According to r2SCAN+rVV10, C18H24CdN10O6 (P-1, #2) has a density of states effective mass for electrons of 17 m_e, an effective density of states in the conduction band at room temperature of 1.8e+21 per cm³, an energy offset of the second conduction band from the first of 0.01 eV, an effective mass of a hole (m*_h) of 6.4 m_e, a hole DOS effective mass of 5.1 m_e and a valence band effective density of states N_v at room temperature of 2.9e+20 per cm³.

According to r2SCAN+rVV10, Tl2SrThCl8 (Pmmm, #47) has a density of states effective mass for electrons of 9.5 m_e, an effective density of states in the conduction band at room temperature of 7.3e+20 per cm³, an energy offset of the second conduction band from the first of 0.08 eV, an effective mass of a hole (m*_h) of 1.3 m_e, a hole DOS effective mass of 1.5 m_e and a valence band effective density of states N_v at room temperature of 4.8e+19 per cm³.

According to r2SCAN, Sc6GaSn2 (P-62m, #189) has an imaginary part of the dielectric constant due to interband transitions at 3 eV of 11 and an imaginary part of the dielectric constant due to interband transitions at 5 eV of 7.4.

According to r2SCAN, Cr4Al11 (P-1, #2) has a mean Cr Bader volume of 17.8 Å^3 and a mean Al Bader volume of 13.7 Å^3.

According to r2SCAN, CsNa3P4O12·4H2O (Imm2, #44) has an energy separation between the two highest valence bands of 0.07 eV.

According to r2SCAN, BaRhGe (P21/c, #14) has an imaginary part of the dielectric constant due to interband transitions at 3 eV of 10 and an imaginary part of the dielectric constant due to interband transitions at 5 eV of 5.2.

At the r2SCAN+rVV10 level, RbTlS4 (P1) shows an average electron effective mass of 0.84 m_e.

According to r2SCAN+rVV10, RbCuPaS3 (Cmcm, #63) has a ⟨q_Bader⟩(Rb) of 0.83 e, a ⟨q_Bader⟩(Cu) of 0.43 e, a ⟨q_Bader⟩(Pa) of 2.19 e and a ⟨q_Bader⟩(S) of -1.15 e.